Calculated properties

* SnH₃Cl [No. 36], 1 GPa: HSE06+D3 theoretical energy band gap 5.59 eV
* Ni₃PtRu₂Mn₂ [No. 12], in the Mn₂Fe₂PtNi₃ lattice: PBEsol+DMFT theoretical energy band gap 0.00 eV
* In₆Ag₂AuPd [No. 3]: DFT (PBEsol) formation energy per atom -0.10 eV/atom
* Bi4S3Te3 [Cm], +3% biaxial strain in the (0001) plane, other dimensions held: PET-OMat-S+D3(BJ) (machine-learned potential) strain-induced change in total energy 15.58 meV per atom, avg. in-plane stress (+ = tension) 2.704 GPa